Calculated properties

When Hf5ZrS2Se10 [P1, #1] is calculated with B3LYP (remark: doubtful: it includes the strain energy of another functional's geometry), the excess enthalpy over a mechanical mixture of P31m Zr3SSe5 and P31m Hf3SSe5 is 0.207 meV atom⁻¹.